DFT results

compound; space group; case; functional; result
KMgCuS₂; P1̄, triclinic; point defect P_S, 1/12 substitution; HSE06; "unit-cell parameter a 7.115 Å; b-axis lattice constant 5.498 Å; c 6.447 Å; average distance from the dopant site to its nearest neighbor 2.197 Å; relative change in volume per atom -0.138 %"
In₃P₂As; P4̄m2, tetragonal; -; r²SCAN; "unit-cell parameter a 4.226 Å; c 17.90 Å"
CaCu₃O₄; Cmmm, orthorhombic; point defect Sc_Ca, 1/4 substitution; PBEsol; "unit-cell parameter a 5.395 Å; b-axis lattice constant 10.73 Å; c 3.180 Å; average distance from the dopant site to its 8 nearest neighbors 2.308 Å; relative change in volume per atom -3.189 %"
Sr3Ag8In3; C2/m; -; r²SCAN; "unit-cell parameter a 10.93 Å; b-axis lattice constant 14.22 Å; c 4.793 Å"
ordered Hf₀.₅Zr₀.₅STe; -; point defect Ti_Hf in a sheet, 1/6 substitution; r²SCAN; "unit-cell parameter a 3.799 Å; b-axis lattice constant 6.589 Å; separation of the outermost nuclei along the surface normal 3.757 Å; average distance from the dopant site to its 2 nearest neighbors 2.460 Å; per-atom area change ΔA/A0 -0.838 %"
Sr3In11; C2/m; -; PBEsol; "unit-cell parameter a 12.30 Å; b-axis lattice constant 14.15 Å; c 4.820 Å"
Cs₂AuBr₇; I4/mmm, tetragonal; -; r²SCAN; "unit-cell parameter a 8.112 Å; c 11.46 Å"
ScGa3Al2N6; P-4m2; -; r²SCAN; "unit-cell parameter a 3.195 Å; c 13.54 Å"